compound  symmetry  theory  result
Na2HfSe3  C2/m  r²SCAN  effective mass of electrons at an angle of 13° to [101] 0.56 m_e; electron effective mass m$_{e}$* along the b direction 0.78 m_e; effective mass of electrons at an angle of 10° to [10$\bar{1}$] 1.2 m_e
LaPdGe$_{3}$  I4mm, tetragonal  r²SCAN  absorption cross section per unit volume of a small sphere in water from 400 to 700 nm 12 μm²/μm³; absorption cross section per unit volume of a small sphere in water from 700 to 1350 nm 4.0 μm²/μm³
pyrargyrite silver orthothioantimonite  R3c, rhombohedral  r2SCAN+rVV10  Ag 4d electron count per atom (filled states) 9.8; VBM-referenced center of mass of the occupied Ag 4d partial DOS -4.10 eV; Sb 5s electron count per atom (filled states) 1.8; VBM-referenced center of mass of the occupied Sb 5s partial DOS -9.24 eV; Sb 5p electron count per atom (filled states) 2.6; S 3p electron count per atom (filled states) 4.8
Cs$_{3}$Ce$_{2}$BiTe$_{6}$  C2/m, monoclinic  r2SCAN+rVV10  electric field gradient V$_{zz}$ at Bi -8.35 ×10²¹ V/m²; Bi quadrupolar asymmetry parameter η$_{Q}$ 0.04; absolute value of the nuclear quadrupole coupling constant of bismuth 85.2 MHz; highest Bi NQR frequency 14.2 MHz
La$_{2}$RhAu$_{2}$  C2/m, monoclinic  r²SCAN  stiffness coefficient c$_{44}$ 16.3 GPa; stiffness coefficient c$_{55}$ 30.5 GPa; stiffness coefficient c$_{66}$ 12.9 GPa; stiffness coefficient c$_{15}$ 7.8 GPa; stiffness coefficient c$_{25}$ 8.6 GPa; stiffness coefficient c$_{35}$ 7.6 GPa
NaSrPaO$_{4}$  Imma, orthorhombic  r²SCAN  average Bader charge of Na 0.90 e; average Bader charge of Sr 1.59 e; average Bader charge of Pa 2.87 e; average Bader charge of O -1.34 e
NiPtCl$_{6}$  P$\bar{3}$1c, trigonal  r2SCAN+U+rVV10  average atomic basin volume of nickel from Bader analysis 10.0 Å3; average atomic basin volume of platinum from Bader analysis 14.2 Å3; average atomic basin volume of chlorine from Bader analysis 25.5 Å3
YScGa  Pnma  r²SCAN  saturation magnetization 0.18 T; spin polarization P at the Fermi energy 70 %
K$_{3}$TmY$_{2}$S$_{6}$  C2/m, monoclinic  r2SCAN+rVV10  average Bader charge of K 0.80 e; average Bader charge of Tm 1.99 e; average Bader charge of Y 2.04 e; average Bader charge of S -1.41 e
AlB2-type uranium diboride  -  r²SCAN  Fermi-level DOS projected onto U 6d orbitals (per eV per U atom) 0.25; Fermi-level DOS projected onto U 5f orbitals (per eV per U atom) 1.52; Fermi-level DOS projected onto B 2p orbitals (per eV per B atom) 0.067
Ba$_{3}$Ir$_{2}$H$_{12}$  P$\bar{3}$m1, trigonal  r²SCAN  VB1–VB2 splitting 0.00 eV
NbPdGa2  P4/mmm  r²SCAN  color coordinate L* 78; CIELAB a* -1; yellowness (b*) 4; CIELAB chroma C* 4
ZnCr$_{2}$VO$_{6}$  P1, triclinic  HSE  largest sphere-integrated Cr moment magnitude 2.46 Bohr magnetons; largest sphere-integrated V moment magnitude 0.81 Bohr magnetons
Y$_{2}$RhSn  P4/mmm, tetragonal  r²SCAN  reflectance at a wavelength of 450 nm 48 %; reflectance at a wavelength of 550 nm 53 %; reflectance at a wavelength of 633 nm 55 %; reflectance at a wavelength of 650 nm 54 %
CaAg2GeBr6  C2/c  r2SCAN+rVV10  E$_{form}$ -1.0 eV per atom
KAgCo$_{2}$Cl$_{6}$  C2/c, monoclinic  r2SCAN+U+rVV10  E_above_hull 42 meV atom⁻¹; crystallographic density D$_{x}$ 3.19 g cm⁻³